According to RPBE//rev-vdW-DF2, the reaction Rh(CH2CHCH2)(CO)2* → Rh(CH2CHCH2)(CO)* + CO* on Rh(100) (remark: this method puts whole depositions too far uphill) has a ΔE<sub>rxn</sub> (species adsorbed separately) of -0.25 eV.
According to rev-vdW-DF2, the Mo_Si defect 5.1 Å beneath the Si/Ti-terminated (0001) surface of Ti<sub>5</sub>Si<sub>3</sub> (remark: this method missed its lab check on pure metals) has an E<sub>f</sub>(Mo_Si) with respect to solid Mo and Si of 2.88 eV.
According to r2SCAN + harmonic transition-state theory, a regular Al-O bond near the interface of amorphous Al2O3 on amorphous SiO2 (0.6 Å into the amorphous Al2O3 from interface 1, total charge 0, reaction: among the atoms of Al-O + HF, a step that breaks Al-O, Al-O, Al-F and O-H and forms Al-F, Al-F, O-H and O-H) (remark: one path at one site in one model; a more direct path may be much lower; only H's modes are counted; no tunnelling; not checked against measurements) has a hydrogen/deuterium rate ratio of the forward reaction at 125 °C of 1.3, a hydrogen/deuterium rate ratio of the forward reaction at 400 °C of 1.3, a reverse H/D kinetic isotope effect at 125 °C of 1.0 and a reverse H/D kinetic isotope effect at 400 °C of 1.1.
According to LAK on r2SCAN geometries, an O atom (bonded to 1 In, 1 Ga and 1 Zn at 1.88 to 2.12 Å) in amorphous InGaZnO_x (In/Ga/Zn molar ratio 4/1/1) (quenched structure 7, no defects) (remark: such values missed their lab check; a learned potential made the glass) has a ¹⁷O QCC (C_Q) of 3.19 MHz.